DFT results

- ordered Sn₀.₁Si₀.₄Ge₀.₅ (R3m), biaxially strained by -0.5% in the (101̄0) plane: GFN1-xTB (tight binding) atomic volume 24 Å3/atom